{"formula": "CrTiSiN", "sg": "R3m", "case": "+1% biaxial strain in the (0001) plane", "xc": "DFT (PBEsol)", "strain normal to the (0001) plane [%]": -0.832}
{"formula": "MgSiSe3", "sg": "Cm", "case": "at 1.5 GPa", "xc": "r2SCAN meta-GGA", "calculated smallest direct gap [eV]": 1.283}